Computed values

ordered Hf0.75Zr0.25O2 (Amm2), substitutional Sc on the Hf site (Sc_Hf) (site 1 of 2), substitution level 1/6 by PBEsol (remark: doubtful: the moment doesn't fit the electron count, so bands are partly filled on this k-mesh) → net spin moment of the cell 0.775 μB, largest spin moment on one atom 0.124 μB
Hf2S3Se3Zr (Cm) by vdW-DF-C09 (remark: doubtful) → mean electron effective mass 0.49 electron masses
SrGaAlTe4 (I222), La substituting for Sr, 1 in 4 by PET-OMat-S (machine-learned potential) → substitution energy 0.10 eV
CoNiAl2 (P21) by r²SCAN → lattice constant a 4.565 Å, lattice constant b 4.559 Å, lattice constant c 4.572 Å, density 5.989 g/cm³, mean distance to the nearest neighbour 2.375 Å, β of the conventional cell 90.31 °
ordered Sc0.5In0.5N (P4/mmm), (110) face, thickness t = 9.1 Å by LAK → ionization potential 3.92 eV
GaS (R-3m), free-standing 2D crystal, 1 monolayer by PBEsol+D3(BJ) (remark: doubtful: it includes the strain energy of another functional's geometry) → formation energy -0.65 eV per atom
GeN2OSi (Cc), (010) face, thickness t = 5.7 Å by PBE → surface energy 1.72 J/m²
HfSe3TeZr (P3m1), substitutional Sb on the Te site (Sb_Te), substitution level 1/4 by LDA → density of states within about 0.4 eV of the Fermi level 0.252 states/eV per atom
ordered MoS0.5Se1.5 (P3m1) by HSE06@PBE → calculated widest gap near the Fermi level 1.267 eV, calculated gap between filled and empty levels 1.267 eV
wurtzite GaAs (P63mc), (10-10) surface, 13.9 Å film by PBEsol → surface energy 0.59 J/m² [experiment: GaAs (zinc-blende, F-43m): surface energy 0.86 J/m² ((110) face)]
FeMnNi (I4mm) by MACE-MPA-0 (machine-learned potential) (remark: without LO-TO splitting) → highest zone-center phonon frequency 215 cm⁻¹
GeHfO8SiSn (Pm) by GW (G0W0 from PBE) → calculated band gap 3.90 eV
AlInO3 (R32), substitutional Pb on the In site (Pb_In), substitution level 1/8 by PBE (remark: doubtful: it includes the strain energy of another functional's geometry) → substitution energy 2.63 eV
Cu2Sb-type AlGeMn (P4/nmm), (100) face, thickness t = 3.8 Å by LDA → work function 4.38 eV
Pd2GeSi (Pmc21), (010) surface, 12.5 Å film by PBE → work function 4.31 eV
TaW (Cmmm) by PET-MAD-S 1.6 (machine-learned potential) → volume 16.9 Å³ per atom
AgCdSb (F-43m), (110) face, thickness t = 11.6 Å by PBEsol → surface energy 0.64 J/m²
RuNiSi4 (C2/m), (100) surface, 18.8 Å film by LDA → density of states within about 0.2 eV of the Fermi level 0.343 states/eV per atom
Al4CuRu (P4/nmm), (100) face, thickness t = 4.1 Å by PBE+rVV10L → density of states within about 0.2 eV of the Fermi level 0.606 states/eV per atom
Ni2Cu5 (C2/m) by r²SCAN → lattice constant a 8.306 Å, lattice constant b 2.504 Å, lattice constant c 7.523 Å, density 9.280 g/cm³, mean distance to the nearest neighbour 2.487 Å, β of the conventional cell 95.72 °
ordered HgTe0.25S0.75 (P-43m) by PBEsol → transverse speed of sound in a polycrystal 1.339 km/s, elastic Debye temperature 148.8 K
MnRuP2 (P21/m) by PBE (remark: doubtful: it includes the strain energy of another functional's geometry) → formation energy -0.57 eV per atom
NiRuSi2 (Pmn21), (100) face, thickness t = 4.5 Å by r²SCAN → mean distance to the nearest neighbour 2.296 Å, distance between the film's outermost nuclei 2.885 Å, shortest distance between two atoms 2.251 Å
CdPb3SSeTe2 (P1) by r²SCAN (remark: doubtful) → mean electron effective mass 0.20 electron masses